Calculated properties

Y3Pt2Si3 (Cmcm) | PBEsol | E_f -1.17 eV per atom
Ta2W2C3Si (C2/m), (010) surface, 4.6 Å film | HSE12s (remark: doubtful: it includes the strain energy of another functional's geometry) | E_surf 2.68 J m⁻²
LiInMn4Rh6 (I4/mmm) | PBEsol | atomic volume 13.7 Å³/atom
Hf8C4N (R-3m), Bi substituting for Hf (3-fold site), 1 in 16 | optB88-vdW | N(E) within ~0.4 eV of E_F 0.420 states/eV per atom